CaYPt2 (Amm2); BLYP; density of states within about 0.2 eV of the Fermi level 0.457 states/eV per atom; mean Fermi velocity 5.104 10⁵ m/s